Simulation summary

LiRuSn4 (I4/mcm), r2SCAN structure; r2SCAN + Boltzmann transport with a constant mean free path (remark: this method missed its lab check; so anisotropic that a polycrystal's value can lie far from the mean); apparent carrier concentration from the magnitude of the mean Hall coefficient at 295 K: 0.630 ×10²² cm⁻³; μH(295 K) per nm of mean free path: 4.79 cm2/V·s